Q: What does r²SCAN on r²SCAN+rVV10 geometries give for intact adsorbed Mo(CO)6 on O-covered Mo(110) (0.50 ML, threefold sites, 2×1) (surface coverage 0.89 nm⁻²) (remark: at best metastable, as a reacted form is lower)?
A: The work function of the adsorbate-covered surface is 5.23 eV.

Task: estimate the r²SCAN on r²SCAN+rVV10 geometries result for the adsorbed product of the step Et* → CH2=CH2* + H* (earlier: Et is adsorbed alone) on bare Ru(0001) surface (surface coverage 0.99 nm⁻²) (remark: the product may have lower forms).
Answer: work function of the adsorbate-covered surface 4.48 eV